When Mg_4 on unpassivated Si(100) p(2×2) (buckled-dimer reconstruction) (lowest-energy structure found, unreacted with the surface) is calculated with rev-vdW-DF2 (remark: the same calculation in r2SCAN+rVV10 missed its lab check), the energy per atom relative to the bulk metal is -0.37 eV, the binding energy per atom against free atoms (positive if bound) is 1.74 eV and the energy to split into adsorbed clusters of 2 and 2 atoms is 0.72 eV.

We ran r²SCAN+rVV10 on a 2-atom Ru cluster on hydroxylated monoclinic HfO2(-111), with 2.3 terminal OH and 2.3 bridging OH per nm² (lowest-energy structure found, unreacted with the surface) (remark: this method missed its lab check; rests on an intact structure that is metastable against reacting with the surface) and found that its energy per atom relative to the bulk metal is 3.65 eV and its binding energy per atom against free atoms (positive if bound) is 3.02 eV.

We ran PBEsol on a 3-atom Nb cluster on bare InP(110) (lowest form found, including any reaction with the surface) (remark: the same calculation in r2SCAN+rVV10 missed its lab check; an atom lies within the surface; it reacts with the surface, and a lower structure may well be missing) and found that its energy per atom relative to the bulk metal is 0.57 eV.

When Co_3 on α-cristobalite SiO2(101) with 4.9 Cl/nm² (lowest-energy structure found, unreacted with the surface) is calculated with rev-vdW-DF2 (remark: the same calculation in r2SCAN+rVV10 missed its lab check; may include a change of the surface itself; rests on an intact structure that is metastable against reacting with the surface; a cluster reacted with the surface in this method; the flat form may be barely stable, or a saddle), the energy per atom relative to the bulk metal is 3.07 eV and the binding energy per atom against free atoms (positive if bound) is 2.10 eV.

We ran PBEsol on Fe3/Ti(0001) (lowest-energy structure found, unreacted with the surface) (remark: the same calculation in r2SCAN+rVV10 missed its lab check; rests on an intact structure that is metastable against reacting with the surface; the program warned about an electronic state; the slab's magnetism may be an artefact; its magnetic state differs between methods) and found that its energy per atom relative to the bulk metal is 0.40 eV and its binding energy per atom against free atoms (positive if bound) is 5.26 eV.

We ran rev-vdW-DF2 on a cluster of 3 Al atoms on the clean rutile TiO2(110) surface (lowest-energy structure found, unreacted with the surface) (remark: the same calculation in r2SCAN+rVV10 missed its lab check; an atom lies within the surface; the lowest form lies wholly beneath the top layer; depends on the slab's thickness) and found that its energy per atom relative to the bulk metal is -0.94 eV and its binding energy per atom against free atoms (positive if bound) is 4.29 eV.